r2SCAN+rVV10 gives La2SnSe4 in C2/m, No. 12 a calculated min. direct gap of 1.54 eV and a calculated band gap including spin-orbit coupling of 1.24 eV.

hybrid DFT (HSE06) predicts that Ba3Bi(BO3)3 in R-3 has a calculated min. direct gap of 4.65 eV, a calculated band gap including spin-orbit coupling of 3.89 eV and a calculated direct band gap with SOC of 3.91 eV.